Calculated properties

Crystal & System & Functional & Remark & Shortest bond length Si-Si [Å] & Longest bond length Si-Si [Å] & Bond length Si-C (to the adsorbate) [Å] \\
\hline
pristine p(2×2)-reconstructed Si(100) with buckled dimers & surface Si atom (bonded to 3 Si, and to C of the adsorbate; 0.5 Å below the adsorbate-free surface's top heavy atom) beside reacted Mo(CO)6 (split into C5MoO5 (on Si) and CO (on Si)), surface coverage 0.85 nm⁻² & r2SCAN+rVV10 & other products may be lower & 2.39 & 2.44 & 1.85 \\